First-principles data

compound; symmetry; case; functional; lowest optical phonon at the zone centre (negative if imaginary) [cm⁻¹]
SSeZr; P21/m, monoclinic; +1.5% biaxial strain in the (100) plane; r2SCAN+D3(BJ); 65.04